Computed values

reaction Rh(acac)(cod)* → Rh(cyclo[CCH2CH2CHCHCH2CH2CH])(acac)* + H* on Rh(211) precovered with 7.9 NH per nm², 1.78 nm² cell, acac: acetylacetonate, cod: 1,5-cyclooctadiene
functional: harmonic transition-state theory on r²SCAN+rVV10//rev-vdW-DF2
remark: the same calculation in rev-vdW-DF2 missed its lab check on clean surfaces' barriers; the surface itself rearranges; the layer rearranges into a higher form than its reference, and a lower one may exist; the slab's lower magnetic state isn't used; may be too fast, as any rise to the separated fragments isn't counted
log10(k<sub>f</sub>/s⁻¹) at 200 °C: 2.8
log10(k<sub>f</sub>/s⁻¹) at 300 °C: 4.6
log10(k<sub>f</sub>/s⁻¹) at 400 °C: 5.8